First-principles data

- gas-phase reaction Hf(CF3)Cl3 → Hf(CF3)Cl2 + Cl: ωB97M-V//PBE0-D3(BJ) (remark: not checked against measurements; a species has a lower, rearranged form) bond dissociation enthalpy at 298 K 521.2 kJ/mol, Gibbs energy of reaction at 298 K and 1 bar 473 kJ/mol, Gibbs energy of reaction at 500 K and 1 bar 440 kJ/mol, Gibbs energy of reaction at 700 K and 1 bar 408 kJ/mol
- gas-phase reaction ReO3(OiPr) → ReO3 + OiPr: CCSD(T)//PBE0-D3(BJ) (remark: not checked against measurements) bond dissociation enthalpy at 298 K 417.8 kJ/mol
- gas-phase reaction ZrCl3(NiPr2) → ZrCl3 + NiPr2: ωB97M-V//PBE0-D3(BJ) (remark: not checked against measurements) bond dissociation enthalpy at 298 K 381.2 kJ/mol, Gibbs energy of reaction at 298 K and 1 bar 323 kJ/mol, Gibbs energy of reaction at 500 K and 1 bar 282 kJ/mol, Gibbs energy of reaction at 700 K and 1 bar 241 kJ/mol
- gas-phase reaction Y(tfac)3 → Y(tfac)2 + tfac, tfac: trifluoroacetylacetonato: ωB97M(2)//PBE0-D3(BJ) (remark: not checked against measurements; the functionals disagree widely) bond dissociation enthalpy at 298 K 518.1 kJ/mol
- the gas-phase reaction TeHPh → TeH + Ph: PBE0-D3(BJ) (remark: not checked against measurements; spin-orbit coupling is treated only roughly) bond dissociation enthalpy at 298 K 258.7 kJ/mol, reaction entropy at 298 K and 1 bar 143 J/(mol K)
- gas-phase reaction BCl2(NiPr2) → BCl2 + NiPr2: CCSD(T)//PBE0-D3(BJ) (remark: not checked against measurements) bond dissociation enthalpy at 298 K 508.4 kJ/mol
- the gas-phase reaction WOCl4(NHMe2) → WOCl4 + HNMe2: CCSD(T)//PBE0-D3(BJ) bond dissociation enthalpy at 298 K 109.6 kJ/mol
- gas-phase reaction Fe(CO)4(OH2) → Fe(CO)3(OH2) + CO: ωB97M(2)//PBE0-D3(BJ) (remark: this method missed its lab check; far from the other functionals; a ground state's spin is unsure) bond dissociation enthalpy at 298 K 194.4 kJ/mol
- gas-phase reaction IrCp(CO)(OH2) → IrCp(CO) + H2O: r²SCAN-D4//PBE0-D3(BJ) (remark: not checked against measurements; a ground state's spin is unsure) bond dissociation enthalpy at 298 K 71.6 kJ/mol
- the gas-phase reaction Ti(NH2)3(NMe2) → Ti(NH2)2(NMe2) + NH2: r²SCAN-D4//PBE0-D3(BJ) (remark: not checked against measurements) bond dissociation enthalpy at 298 K 360.9 kJ/mol
- the gas-phase reaction Zr(NHtBu)(OMe)3 → Zr(OMe)3 + NHtBu: ωB97M-V//PBE0-D3(BJ) (remark: not checked against measurements) bond dissociation enthalpy at 298 K 387.9 kJ/mol, Gibbs energy of reaction at 298 K and 1 bar 329 kJ/mol, Gibbs energy of reaction at 500 K and 1 bar 285 kJ/mol, Gibbs energy of reaction at 700 K and 1 bar 241 kJ/mol
- the gas-phase reaction SiMe2Cl2 → SiMe2Cl + Cl: PBE0-D3(BJ) bond dissociation enthalpy at 298 K 469.9 kJ/mol, reaction entropy at 298 K and 1 bar 147 J/(mol K)
- gas-phase reaction TiCpF3 → TiCpF2 + F: ωB97M-V//PBE0-D3(BJ) bond dissociation enthalpy at 298 K 501.3 kJ/mol, Gibbs energy of reaction at 298 K and 1 bar 451 kJ/mol, Gibbs energy of reaction at 500 K and 1 bar 418 kJ/mol, Gibbs energy of reaction at 700 K and 1 bar 384 kJ/mol
- gas-phase reaction SbH2F → SbH2 + F: ωB97M(2)//PBE0-D3(BJ) bond dissociation enthalpy at 298 K 422.9 kJ/mol
- the gas-phase reaction GeCl3(OtBu) → GeCl3 + OtBu: r²SCAN-D4//PBE0-D3(BJ) (remark: not checked against measurements) bond dissociation enthalpy at 298 K 332.0 kJ/mol
- the gas-phase reaction AlH3(NMe3) → AlH3 + NMe3: PBE0-D3(BJ) (remark: this method missed its lab check) bond dissociation enthalpy at 298 K 136.3 kJ/mol, reaction entropy at 298 K and 1 bar 151 J/(mol K)
- gas-phase reaction ZnCl(OMe) → ZnCl + OMe: ωB97M-V//PBE0-D3(BJ) (remark: not checked against measurements) bond dissociation enthalpy at 298 K 333.3 kJ/mol, Gibbs energy of reaction at 298 K and 1 bar 289 kJ/mol, Gibbs energy of reaction at 500 K and 1 bar 258 kJ/mol, Gibbs energy of reaction at 700 K and 1 bar 226 kJ/mol
- the gas-phase reaction GaF2Cl → GaFCl + F: PBE0-D3(BJ) (remark: not checked against measurements) bond dissociation enthalpy at 298 K 486.5 kJ/mol, reaction entropy at 298 K and 1 bar 143 J/(mol K)
- gas-phase reaction W(NEtMe)6 → W(NEtMe)5 + NEtMe: ωB97M(2)//PBE0-D3(BJ) (remark: not checked against measurements) bond dissociation enthalpy at 298 K 238.0 kJ/mol
- gas-phase reaction WCl5I → WCl5 + I: ωB97M-V//PBE0-D3(BJ) (remark: unsure, as CCSD(T) disagrees; spin-orbit coupling is treated only roughly) bond dissociation enthalpy at 298 K 25.3 kJ/mol, Gibbs energy of reaction at 298 K and 1 bar -17 kJ/mol, Gibbs energy of reaction at 500 K and 1 bar -45 kJ/mol, Gibbs energy of reaction at 700 K and 1 bar -74 kJ/mol
- gas-phase reaction SiCpH3 → SiCpH2 + H: ωB97M-V//PBE0-D3(BJ) bond dissociation enthalpy at 298 K 387.0 kJ/mol, Gibbs energy of reaction at 298 K and 1 bar 350 kJ/mol, Gibbs energy of reaction at 500 K and 1 bar 325 kJ/mol, Gibbs energy of reaction at 700 K and 1 bar 298 kJ/mol
- gas-phase reaction CH3I → CH2I + H: PBE0-D3(BJ) bond dissociation enthalpy at 298 K 407.8 kJ/mol, reaction entropy at 298 K and 1 bar 127 J/(mol K)
- the gas-phase reaction NHBr2 → NBr2 + H: CCSD(T)//PBE0-D3(BJ) (remark: not checked against measurements) bond dissociation enthalpy at 298 K 347.2 kJ/mol
- gas-phase reaction BiH2(OiPr) → BiH2 + OiPr: ωB97M-V//PBE0-D3(BJ) (remark: not checked against measurements) bond dissociation enthalpy at 298 K 229.2 kJ/mol, Gibbs energy of reaction at 298 K and 1 bar 181 kJ/mol, Gibbs energy of reaction at 500 K and 1 bar 147 kJ/mol, Gibbs energy of reaction at 700 K and 1 bar 113 kJ/mol